{"compound": "gaseous Si(SiH3)2", "system": "name: bis(silyl)silicon", "method": "ωB97X-D3(BJ)", "q_Hirshfeld(central Si) [e]": 0.08, "Hirshfeld charge on each silyl ligand [e]": -0.04}
{"compound": "β-Si3N4(0001) with 6.0 NH2 and 6.0 NH per nm²", "system": "reaction N-H* + AlMe2Cl → N-AlMeCl* + CH4 (first ligand exchange), 1.50 nm² cell", "method": "rev-vdW-DF2//r²SCAN+rVV10", "remark": "r2SCAN+rVV10 missed its lab check on barriers", "transition-state energy relative to the adsorbed state [eV]": 1.33, "transition-state energy relative to the separated reactants [eV]": -0.27, "reverse activation energy from the adsorbed products [eV]": 1.17}
{"compound": "rock-salt polymorph of BaO", "system": "stress-free, space group Fm-3m", "method": "HSE06 on r²SCAN+rVV10 geometries", "remark": "not checked against measurements", "calculated band gap Eg [eV]": 3.3}
{"compound": "short-circuited CoSi2/o-Hf0.5Zr0.5O2/CoSi2 heterostructure (polar Pca2_1 phase, Si-terminated electrodes, all layers (001)-oriented)", "system": "t = 12 cation layers, ordered alloy, fluorite CoSi2 strain-matched to the film, abrupt monodomain model, P = 0 for cubic fluorite", "method": "r²SCAN+rVV10", "remark": "not checked against measurements", "mean out-of-plane polar shift between the cation and anion sublattices in the bulk [Å]": 0.29}
{"compound": "BaIrGe3", "space_group": "I4mm", "system": "crystal structure from r2SCAN", "method": "r²SCAN with spin–orbit coupling + Boltzmann transport with a constant mean free path", "remark": "the same calculation in r2SCAN missed its lab check; the mean Hall coefficient's sign depends on the scattering that is assumed", "effective carrier density derived from the magnitude of the averaged Hall coefficient at 295 K [×10²² cm⁻³]": 20.6, "ratio of Hall mobility to mean free path (in nm) at 295 K [cm² V⁻¹ s⁻¹]": 0.144}
{"compound": "parallel-plate capacitor of wurtzite-type AlN(0001) with both Pd(111) plates grounded", "system": "8-cation-layer monodomain film, abrupt interfaces, face-centered cubic palladium strained to match, polarization pointing from the first layer to the last", "method": "r²SCAN+rVV10", "remark": "not checked against measurements", "Bader charge averaged over the cations in cation plane 1 [e]": 2.39, "Bader charge averaged over the cations in cation plane 2 [e]": 2.40, "Bader charge averaged over the cations in cation plane 3 [e]": 2.40, "Bader charge averaged over the cations in cation plane 4 [e]": 2.40, "Bader charge averaged over the cations in cation plane 5 [e]": 2.40, "Bader charge averaged over the cations in cation plane 6 [e]": 2.40}
{"compound": "amorphous In-Ga-Zn-O (In:Ga:Zn = 5:1:6)", "system": "O atom (neighbours Zn at 1.94 Å (which has 5 O), In at 2.04 Å (6 O), In at 2.18 Å (4 O); 3.98 Å from the defect) at an O vacancy (charge 0; the missing O was bonded to 2 In, 1 Ga and 1 Zn; nearest metals Ga at 1.6 Å, In at 1.8 Å, Zn at 2.3 Å, In at 2.7 Å and In at 3.5 Å)", "method": "LAK with a full core hole on r²SCAN geometries", "remark": "such values missed their lab check; a learned potential made the glass", "defect-induced shift of the same atom's O K-edge onset [eV]": -0.10, "O K-edge absorption centroid shift relative to the same atom without the defect [eV]": 0.06}
{"compound": "monoclinic HfO2", "space_group": "P2_1/c", "system": "C–F defect pair (C_O–F_O), charge +2, spin 1/2, on the O site with 3 Hf at a mean 2.08 Å and the O site with 3 Hf at a mean 2.08 Å, about C1 symmetry, nucleus: O with 4 Hf at 2.12 to 2.25 Å, 3.19 Å from the atom with the most spin", "method": "HSE06", "¹⁷O HFC principal value Aii (lowest in magnitude) [MHz]": -4.40, "¹⁷O principal hyperfine coupling constant (middle by magnitude) [MHz]": -4.45, "oxygen-17 hyperfine interaction tensor eigenvalue farthest from zero [MHz]": -10.8, "core-polarisation term of the isotropic ¹⁷O HFCC [MHz]": 1.49}
{"compound": "HfZrO4", "space_group": "P21", "system": "C on Zr's site, an ordered alloy", "method": "HSE06", "remark": "a charge may not be stable; the carriers may be the host's own; the host's gap may be too narrow", "transition level ε(3−/4−) measured from the VBM [eV]": 5.22, "transition level ε(3−/4−) measured down from the CBM [eV]": 0.52}
{"compound": "CoSi thermal ALD (Co(acac)2 → SiH2I2) on Co/Si-terminated CoSi(100)", "system": "doses: 10 Pa for 2 s then 100 Pa for 10 s, with 5 s purges, acac: acetylacetonate", "method": "a mean-field microkinetic model on rev-vdW-DF2 (worse than guessing on published processes)", "remark": "this model missed its lab check; growth from the precursor alone may be false; the model has no sink for the precursor's carbon, so any that stays limits growth; some by-products' volatility is assumed; by-products leave only because the model's crowding weakens their binding; self-limited growth, off the film's composition, with solid C favoured", "net areal density of Co atoms added per cycle at 400 °C [atoms/nm²]": 0.30, "net areal density of Si atoms added per cycle at 400 °C [atoms/nm²]": 0.60}
{"compound": "amorphous InGaZnO4 quenched at 3 K/ps", "system": "Zn atom (neighbours O at 1.91, 2.06 and 2.18 Å; H at 1.66 Å; nearest metal Zn at 2.74 Å; 1.61 Å from the defect) at an O vacancy holding one H (charge +1; as H on metal; the missing O was bonded to 2 Ga and 2 Zn; nearest metals Zn at 1.6 Å, Zn at 2.2 Å, Ga at 2.3 Å, Ga at 2.6 Å and Ga at 3.5 Å)", "method": "r2SCAN", "remark": "not checked against measurements; a learned potential made the glass; without the cell's charged background, about 0.2 eV higher per unit of positive charge; with the core hole its sign may differ", "initial-state Zn 1s core-level shift (CLS) from the mean Zn binding energy in the defect-free film [eV]": 0.90, "initial-state ΔBE(Zn 1s) vs. the same atom without the defect [eV]": 0.62}
{"compound": "cleavage of the Si–O bond by H3PO4 in water for the Si(OH)2F-OSiH3 cluster model of SiO2", "system": "3 extra explicit H2O, [etchant] = 1 M, associative pathway", "method": "r²SCAN-D4/SMD//B3LYP-D4", "remark": "this method missed its lab check", "ΔG of the reactant complex vs. separated reactants (25 °C) [kJ mol⁻¹]": 6.0, "Gibbs free energy of the first transition state (Si-O bond formation) relative to the separated reactants at 25 °C [kJ mol⁻¹]": 32.8, "relative Gibbs energy of the intermediate adduct (25 °C, separated reactants taken as zero) [kJ mol⁻¹]": 23.3, "free-energy change from the separated reactants to the second transition state (Si–O bond scission accompanied by hydrogen transfer) at 25 °C [kJ mol⁻¹]": 61.5, "Gibbs free energy of the product complex relative to the separated reactants at 25 °C [kJ mol⁻¹]": 13.7}
{"compound": "otherwise Cl-passivated Si(001)-2×1 surface", "system": "reaction H2Se(g) → SeH* + H* (dissociative adsorption) at the two atoms of one dimer (bare Si and bare Si), 2.36 nm² surface cell", "method": "RPBE//r²SCAN+rVV10", "remark": "not checked against measurements", "adsorption energy of the reactant before it reacts (negative values mean binding) [eV]": -0.62, "reaction energy from separated reactants to product [eV]": -2.15}
{"compound": "gaseous WH⁻", "system": "quintet, anion of: tungsten monohydride", "method": "ωB97X-D3(BJ)", "W–H interatomic distance [Å]": 1.776}
{"compound": "Pd13Ga5", "space_group": "C2/m", "system": "r2SCAN-relaxed structure, b < c < a", "method": "PBEsol + Boltzmann transport with a constant relaxation time", "remark": "the same calculation in r2SCAN missed its lab check on Hall coefficients for a constant mean free path", "orientation-averaged normal Hall coefficient at 295 K (low field, negative for n-type conduction) [×10⁻¹⁰ m³/C]": -2.35}
{"compound": "bare (0001) surface of α-Al2O3", "system": "ordered monolayer of the amine C12H27N (R-NH2 → RNH2*, R = dodecyl)", "method": "optB88-vdW on rev-vdW-DF2 geometries", "remark": "this kind of calculation missed its lab check", "packing density with the lowest energy per molecule among 2.56, 3.41 and 5.11 [molecules/nm²]": 2.56}
{"compound": "boundary diffusion of N in hcp Ru along the (10-11)[1-210] symmetric tilt boundary", "method": "RPBE", "remark": "the same calculation in r2SCAN missed its lab check", "energy of substitutional N above the most favourable N configuration there [eV]": 0.96, "energy of N in the interstitial position above its ground-state configuration there [eV]": 0.00}
{"compound": "amorphous Ta2O5 with 4.7 OH per nm²", "system": "reaction O-H* + Ru(tmm)(CO)3 → O-Ru(CO)3(tmm·H)* (Ru(tmm)(CO)3 = tricarbonyl(trimethylenemethane)ruthenium) at a full inhibitor layer of butanethiol (bound by BuSH + OH* → C4H9S* + H2O; 3.1 per nm²), 1.27 nm² cell", "method": "rev-vdW-DF2//r²SCAN+rVV10", "remark": "not checked against measurements; one patch of a glass that a learned potential made; the slab has a lower form", "transition-state energy relative to the separated reactants [eV]": 1.08, "ΔE‡ (from the adsorbed state) [eV]": 1.63, "TS energy on the inhibited surface relative to that on the uninhibited surface, each at its best site [eV]": 0.74, "reaction energy from the separated reactants to the adsorbed products [eV]": -0.33}
{"compound": "a-SiO2 with 4.1 surface OH sites per nm²", "system": "band of the antisymmetric deformation of CH3 bonded to N (4 modes per cell) at the reacting site before the step O-H* + O-SiMe2(NMe2)* → (O)2SiMe2* + HNMe2 (earlier: SiMe2(NMe2)2 binds at O-H and loses NMe2 as HNMe2), cell area 1.5 nm²", "method": "rev-vdW-DF2", "remark": "such values missed their lab check in r2SCAN+rVV10; one small patch, and a learned potential made the glass", "intensity-weighted average harmonic wavenumber [cm-1]": 1449}
{"compound": "polar orthorhombic HfO2 (space group 29) with cation-site B at 6.25% and compensating O vacancies on 1.56% of the O sublattice", "system": "stress-free, single Hf30B2O63 special quasirandom structure, collective polarization reversal through the nonpolar tetragonal intermediate", "method": "LDA", "remark": "not checked against measurements; the tetragonal structure is distorted", "polarisation switching barrier [meV per formula unit]": 82.3, "total energy change on polarization reversal with the dopant configuration frozen [meV per formula unit]": 16.2, "c-axis spontaneous polarization, half the polarization change on switching [μC cm⁻²]": 50.7}
{"compound": "gas-phase ion-pair formation e⁻ + MoMeF → MoMe⁺ + F⁻ + e⁻", "method": "PBE0-D3(BJ)//ωB97X-D3(BJ)", "remark": "not checked against measurements", "thermochemical onset at 0 K [eV]": 9.16}
{"compound": "gas-phase dissociative electron attachment e⁻ + Sb(NMe2)2 → Sb(NMe2) + NMe2⁻", "method": "PBE0-D3(BJ)//ωB97X-D3(BJ)", "remark": "not checked against measurements; a ground state's spin is unsure", "thermochemical onset at 0 K [eV]": 1.60}
{"compound": "In-Ta co-doped m-HfO2 (P21/c), 12.5 cat% In and 12.5 cat% Ta", "system": "cell and ions relaxed to zero stress, single Hf24In4Ta4O64 SQS cell", "method": "PBEsol", "remark": "not checked against measurements", "shortest lattice parameter of the pseudocubic cell [Å]": 5.095, "median of the three pseudocubic lattice parameters [Å]": 5.170, "max(apc, bpc, cpc) [Å]": 5.272}
{"compound": "amorphous In-Ga-Zn-O (In:Ga:Zn = 10:1:1)", "system": "O atom (bonded to 4 In; 2.94 Å from the defect) at an O vacancy holding one H (charge -1; as H on metal; the missing O was bonded to 4 In; nearest metals In at 1.7 Å, In at 1.9 Å, In at 2.2 Å, In at 3.1 Å and In at 3.7 Å)", "method": "HSE06 on r²SCAN geometries", "remark": "such values missed their lab check; a learned potential made the glass; it may ionize in a larger cell; metals trap two of the electrons, and in HSE06 such forms are almost never as stable as charge +1", "NQCC C_Q for ¹⁷O [MHz]": -2.94}